First-principles data

We ran binary-encounter-Bethe (BEB) theory on G0W0 levels//ωB97X-D3(BJ) on gaseous OsOF3 (name: trifluorooxoosmium) (remark: not checked against measurements) and found that its electron-impact ionisation rate coefficient for Maxwellian electrons at kT = 2 eV is 6.3e-17 m³/s, its electron-impact ionisation rate coefficient for Maxwellian electrons at kT = 3 eV is 7.4e-16 m³/s, its electron-impact ionisation rate coefficient for Maxwellian electrons at kT = 5 eV is 6.7e-15 m³/s and its electron-impact ionisation rate coefficient for Maxwellian electrons at kT = 10 eV is 4.6e-14 m³/s.
When gaseous Ru(chd)(CO)2 (name: dicarbonyl(1,3-cyclohexadiene)ruthenium) is calculated with binary-encounter-Bethe (BEB) theory on G0W0 levels//ωB97X-D3(BJ) (remark: not checked against measurements), the electron-impact ionisation rate coefficient for Maxwellian electrons at kT = 2 eV is 1.2e-15 m³/s, the electron-impact ionisation rate coefficient for Maxwellian electrons at kT = 3 eV is 7.9e-15 m³/s, the electron-impact ionisation rate coefficient for Maxwellian electrons at kT = 5 eV is 4.3e-14 m³/s and the electron-impact ionisation rate coefficient for Maxwellian electrons at kT = 10 eV is 2e-13 m³/s.